Calculated properties

## Cd4MgZn3Se3Te5 (space group No. 6)
r2SCAN results
energy of formation: -0.7 eV/atom

## SnGe3Si8 (space group No. 1)
PET-OMat-S (machine-learned potential) results
energy of formation: 0.0 eV/atom

## Hg4TeSe3 (space group No. 215)
PBE results
energy of formation: -0.2 eV/atom

## Ni2P2As3F3 (space group No. 8), sheet, layer count 1
LDA results
remark: doubtful: it includes the strain energy of another functional's geometry
energy of formation: -0.6 eV/atom

## Ti2Mo2CN (space group No. 44)
PBEsol results
energy of formation: -0.7 eV/atom

## Fe5Co2Ni3 (space group No. 10)
PET-OMat-S (machine-learned potential) results
energy of formation: 0.0 eV/atom

## KNa3Te2O6 (space group P-3)
MACE-MPA-0 (machine-learned potential) results
energy of formation: -1.6 eV/atom

## AgSn2 (space group No. 139)
PET-MAD-S 1.6 (machine-learned potential) results
energy of formation: 0.1 eV/atom

## TaNbAsP (space group No. 44)
r2SCAN results
remark: doubtful: it includes the strain energy of another functional's geometry
energy of formation: -0.9 eV/atom

## SrCaPCl (space group No. 123)
PBEsol+D3(BJ) results
remark: doubtful: it includes the strain energy of another functional's geometry
energy of formation: -1.7 eV/atom

## TiV3Co3PdSi4 (space group No. 6)
PBEsol results
energy of formation: -0.7 eV/atom

## MgCuIn4S8 (space group No. 216)
LDA results
energy of formation: -0.7 eV/atom

## CrGe2SeS2 (space group No. 71)
PBEsol results
energy of formation: -0.3 eV/atom

## Ga2AlAsSb2 (space group No. 44)
LAK results
remark: doubtful: it includes the strain energy of another functional's geometry
energy of formation: -0.3 eV/atom

## WMoSi4 (space group C2/m)
LDA results
energy of formation: -0.5 eV/atom

## Sr3ZrHf2O9 (space group No. 65)
r2SCAN results
remark: doubtful: it includes the strain energy of another functional's geometry
energy of formation: -3.7 eV/atom